DFT results

According to rev-vdW-DF2, LaOAt (P4/nmm) (remark: doubtful) has a hole mass (harmonic mean over directions) of 0.540 m_e.
According to DFT (r2SCAN), ZrSnGeSiO8 (P1) (remark: doubtful) has a hole mass (harmonic mean over directions) of 4.285 m_e.
According to r²SCAN+D3(BJ)-ATM, a freestanding sheet of rhombohedral ZrSe2 (R-3m) (4 layers) has a hole mass (harmonic mean over directions) of 0.206 m_e.
At the DFT (r2SCAN) level, rhombohedral Sc2Te3 (R-3c) shows a hole mass (harmonic mean over directions) of 0.188 m_e, a shear modulus (Hill average) of 26.31 GPa, a Young's modulus (Hill average) of 67.53 GPa, an elastic constant C11 of 80.19 GPa, an elastic constant C12 of 32.50 GPa and an elastic constant C13 of 39.06 GPa.
At the DFT (r2SCAN) level, monoclinic ordered Al1.5Ga0.5TiO5 (Cm) shows a hole mass (harmonic mean over directions) of 1.136 m_e and an energy of mixing from Al2TiO5 and Ga2TiO5 in the Cmcm structure of 5.052 meV/atom.
At the DFT-PBEsol level, rhombohedral NaAlSnPbO6 (R3) (remark: doubtful) shows a hole mass (harmonic mean over directions) of 3.071 m_e.
At the N12 level, rhombohedral ordered Cd0.8Hg0.2S0.8Se0.2 (R3m) shows a hole mass (harmonic mean over directions) of 0.275 m_e.
At the GLLB-SC level, monoclinic Sr4SeSI4 (C2/m) shows a hole mass (harmonic mean over directions) of 0.838 m_e.
According to TM, monoclinic CdMn2Br6 (C2/m) (remark: doubtful) has a hole mass (harmonic mean over directions) of 1.892 m_e.
According to DFT-PBEsol, monoclinic ordered Cs0.5Rb0.5AgS3 (C2) has a hole mass (harmonic mean over directions) of 1.508 m_e and an energy of mixing from CsAgS3 and RbAgS3 in the C2/c structure of 2.010 meV/atom.
At the DFT (r2SCAN) level, trigonal LiGeBiTe3 (P3m1) shows a hole mass (harmonic mean over directions) of 0.368 m_e.
According to DFT-PBEsol, monoclinic Mg6SSe5 (C2/m) has a hole mass (harmonic mean over directions) of 0.368 m_e, a shear modulus (Hill average) of 45.69 GPa, a Young's modulus (Hill average) of 111.6 GPa, a Poisson's ratio (Hill average) of 0.221 and a longitudinal speed of sound in a polycrystal of 5.638 km/s.
According to r²SCAN+rVV10, monoclinic AuTlBr4 (C2/m) (remark: doubtful) has a hole mass (harmonic mean over directions) of 1.210 m_e.
According to rVV10, a sheet of YHBrI (P-3m1) (1 layer) has a hole mass (harmonic mean over directions) of 1.125 m_e.
According to TASK, rhombohedral CaZnCdTeO6 (R3) has a hole mass (harmonic mean over directions) of 2.686 m_e.
According to DFT (r2SCAN), Ba4SSe3 (R-3m) has a hole mass (harmonic mean over directions) of 0.568 m_e.
According to DFT-PBEsol, tetragonal Th2NSbO (I-4m2) has a hole mass (harmonic mean over directions) of 0.279 m_e, a shear modulus (Hill average) of 49.41 GPa, a Young's modulus (Hill average) of 128.2 GPa, an elastic constant C11 of 221.1 GPa and an elastic constant C12 of 55.31 GPa.
According to DFT-PBEsol, rhombohedral CsRb2Ag3BiSb (R3m) has a hole mass (harmonic mean over directions) of 0.559 m_e, a shear modulus (Hill average) of 9.63 GPa, a Young's modulus (Hill average) of 24.71 GPa, a highest zone-centre vibration of the computed cell of 191.8 cm⁻¹, an energy of mixing from CsRb2Ag3Bi2 and CsRb2Ag3Sb2 in the R-3m structure of 0.732 meV/atom and a Poisson's ratio (Hill average) of 0.282.
At the AM05 level, Na2LiPSe4 (I-4) shows a hole mass (harmonic mean over directions) of 0.961 m_e.
At the mBEEF level, monoclinic ordered PbSnMg0.5Cd0.5Se3 (C2) shows a hole mass (harmonic mean over directions) of 0.247 m_e.
At the rSCAN level, orthorhombic Cs2SnBrCl3I2 (Fmm2) (remark: doubtful) shows a hole mass (harmonic mean over directions) of 1.115 m_e.
According to DFT (r2SCAN), monoclinic Ni2Ge3O8 (C2/m) (remark: doubtful) has a hole mass (harmonic mean over directions) of 1.853 m_e.
At the DFT (r2SCAN) level, a freestanding sheet of ordered In0.5Al0.25Ga0.25S0.75Se0.25 (remark: doubtful) shows a hole mass (harmonic mean over directions) of 3.236 m_e.
At the HLE16 level, monoclinic Ag4TaVP2O12 (Cm) shows a hole mass (harmonic mean over directions) of 2.862 m_e.